First-principles data

Compound	Case	Method	Remark	⁶⁷Zn quadrupolar coupling constant C_Q [MHz]
amorphous In-Zn oxide (In:Zn = 1:5)	Zn atom (bonded to 4 O; 3.44 Å from the defect) at an O vacancy holding two H (charge 0; as two H on metals; the missing O was bonded to 4 Zn; nearest metals Zn at 1.7 Å, Zn at 2.0 Å, Zn at 2.1 Å, Zn at 2.6 Å and In at 3.1 Å)	HSE06 on r²SCAN geometries	such values missed their lab check; a learned potential made the glass	15.1